{"formula": "WNbRbO6", "sg": "P2_12_12_1", "xc": "r2SCAN meta-GGA", "remark": "without LO-TO splitting", "highest zone-center phonon [cm⁻¹]": 993}